First-principles data

NbCd3 (space group Pm-3m); r2SCAN; mean density of states in a window of roughly ±0.2 eV centred on EF: 0.418 states/eV per atom; average vF: 4.856 10⁵ m/s; G_VRH: 52.86 GPa; E_Hill: 136.0 GPa; second-order elastic constant C11: 154.9 GPa; second-order elastic constant C12: 81.89 GPa
SrAuGa3 (space group I4mm); r2SCAN; mean density of states in a window of roughly ±0.2 eV centred on EF: 0.327 states/eV per atom; intraband plasma frequency ωp (isotropic average): 5.888 eV; unscreened plasma energy in the basal plane: 6.141 eV; ħω_p,c: 5.347 eV; directionally averaged resistivity–mean free path product: 13.24 10⁻¹⁶ Ω m²; ρλ figure of merit for basal-plane transport: 11.81 10⁻¹⁶ Ω m²
LaY₂Si₆ (lanthanum yttrium silicide) (space group R3̄m); PBEsol+SOC; mean density of states in a window of roughly ±0.2 eV centred on EF: 0.627 states/eV per atom
WPd₂ intermetallic (space group Immm); r2SCAN-L; mean density of states in a window of roughly ±0.2 eV centred on EF: 0.583 states/eV per atom; average vF: 4.902 10⁵ m/s
BaCo₂Sn₂ intermetallic (space group I4/mmm); LDA+SOC; mean density of states in a window of roughly ±0.2 eV centred on EF: 0.845 states/eV per atom; highest spin magnetic moment among all atomic sites: 0.397 μ_B; maximum magnitude of the site-projected orbital moment: 0.032 μ_B
Zr₂Ge (zirconium germanide) (space group I4/mcm); HISS+SOC; mean density of states in a window of roughly ±0.2 eV centred on EF: 0.386 states/eV per atom; G_VRH: 105.0 GPa; E_Hill: 250.6 GPa; second-order elastic constant C11: 267.0 GPa; second-order elastic constant C12: 70.80 GPa; second-order elastic constant C13: 70.26 GPa
Sr₂AuGe (strontium gold germanide) (space group Amm2); rSCAN; mean density of states in a window of roughly ±0.2 eV centred on EF: 0.579 states/eV per atom; average vF: 3.500 10⁵ m/s
YPd₄Ag intermetallic (space group F4̄3m); WC; mean density of states in a window of roughly ±0.2 eV centred on EF: 0.777 states/eV per atom
MgLaAlPb2 (space group P3m1); LDA (VWN); mean density of states in a window of roughly ±0.2 eV centred on EF: 0.178 states/eV per atom
ordered Ta₂W₀.₅Mo₀.₅ (space group P4/mmm); HSE06; mean density of states in a window of roughly ±0.2 eV centred on EF: 0.777 states/eV per atom
BaOsO₃ (barium osmium oxide) (space group Pm3̄m), at 12 GPa; HSE06; mean density of states in a window of roughly ±0.2 eV centred on EF: 0.624 states/eV per atom
MnRuAl intermetallic (space group P4/nmm); r2SCAN; mean density of states in a window of roughly ±0.2 eV centred on EF: 0.992 states/eV per atom; G_VRH: 138.2 GPa; E_Hill: 347.0 GPa; second-order elastic constant C11: 386.9 GPa; second-order elastic constant C12: 135.2 GPa; second-order elastic constant C13: 190.5 GPa
Zr₃Sn intermetallic (space group P6₃/mmc); HSE06; mean density of states in a window of roughly ±0.2 eV centred on EF: 0.686 states/eV per atom
TaIr₂Cu intermetallic (space group I4/mmm), +1.6% biaxial strain in the (001) plane; r2SCAN+SOC; mean density of states in a window of roughly ±0.2 eV centred on EF: 0.469 states/eV per atom; average vF: 5.197 10⁵ m/s; strain energy: 4.707 meV/atom; average in-plane normal stress (+ tensile, − compressive): 3.156 GPa
TiRh2Ni (space group P4/mmm); LDA+SOC; mean density of states in a window of roughly ±0.2 eV centred on EF: 0.956 states/eV per atom
GeSiC (space group P3m1), -3% uniaxial strain along [0001]; PBEsol; mean density of states in a window of roughly ±0.2 eV centred on EF: 0.191 states/eV per atom; uniaxial stress (tension positive): -7.510 GPa
ordered W₀.₅Mo₀.₅SiC₂ (space group P3m1), +2% uniaxial strain along [0001]; SCAN; mean density of states in a window of roughly ±0.2 eV centred on EF: 0.397 states/eV per atom
La2AuZn (space group Pm); HSE06; mean density of states in a window of roughly ±0.2 eV centred on EF: 0.663 states/eV per atom; average vF: 3.371 10⁵ m/s
NbNi₂In intermetallic (space group P4/mmm); PBEsol; mean density of states in a window of roughly ±0.2 eV centred on EF: 0.779 states/eV per atom; average vF: 2.949 10⁵ m/s; G_VRH: 41.12 GPa; E_Hill: 113.1 GPa; second-order elastic constant C11: 181.3 GPa; second-order elastic constant C12: 156.3 GPa
LaYSiSe (space group R3m), on the lattice of LaYGeSe; OFR2; mean density of states in a window of roughly ±0.2 eV centred on EF: 0.263 states/eV per atom; average vF: 3.592 10⁵ m/s
AgGaSSe (space group C2/m); SCAN+rVV10; mean density of states in a window of roughly ±0.2 eV centred on EF: 0.593 states/eV per atom
Cu₂Ge (copper germanide) (space group P6̄2m); LAK; mean density of states in a window of roughly ±0.2 eV centred on EF: 0.297 states/eV per atom
CoNi₈ intermetallic (space group I4/mmm); LDA; mean density of states in a window of roughly ±0.2 eV centred on EF: 1.452 states/eV per atom; spin polarisation of the electronic states near the Fermi level: -76.64 %; highest spin magnetic moment among all atomic sites: 1.703 μ_B
YZrBi intermetallic (space group I4/mmm), on the lattice of ScZrBi; r2SCAN; mean density of states in a window of roughly ±0.2 eV centred on EF: 0.857 states/eV per atom
HfPdAgAl intermetallic (space group F4̄3m), at 10 GPa; r2SCAN+SOC; mean density of states in a window of roughly ±0.2 eV centred on EF: 0.357 states/eV per atom; average vF: 5.433 10⁵ m/s
TiTaNi₂Al₄ intermetallic (space group Pmm2), -3% uniaxial strain along [001], other dimensions held; PBEsol; mean density of states in a window of roughly ±0.2 eV centred on EF: 0.699 states/eV per atom; strain energy: 10.31 meV/atom; uniaxial stress (tension positive): -8.105 GPa
Nb₄V₂Mo₃ intermetallic (space group P3̄m1); LDA; mean density of states in a window of roughly ±0.2 eV centred on EF: 0.984 states/eV per atom
ordered W₀.₅Mo₀.₅Al (space group Pm), on the lattice of WMoNi2; TM; mean density of states in a window of roughly ±0.2 eV centred on EF: 0.444 states/eV per atom
BaPtBiO₆ (barium platinum bismuth oxide) (space group P312), +1% uniaxial strain along [11-20]; AM05; mean density of states in a window of roughly ±0.2 eV centred on EF: 0.866 states/eV per atom
Ti₂TaLi intermetallic (space group P4/mmm), on the lattice of Ti2TaZn; r2SCAN; mean density of states in a window of roughly ±0.2 eV centred on EF: 1.329 states/eV per atom; average vF: 2.532 10⁵ m/s; intraband plasma frequency ωp (isotropic average): 4.292 eV; unscreened plasma energy in the basal plane: 4.562 eV; ħω_p,c: 3.695 eV; directionally averaged resistivity–mean free path product: 8.791 10⁻¹⁶ Ω m²
Zr3CuZn2 (space group P4/mmm), on the lattice of Ti3CuZn2; AM05; mean density of states in a window of roughly ±0.2 eV centred on EF: 0.752 states/eV per atom
Zn₂PdNi intermetallic (space group P4/mmm); PBEsol (remark: doubtful); mean density of states in a window of roughly ±0.2 eV centred on EF: 0.291 states/eV per atom; average vF: 7.005 10⁵ m/s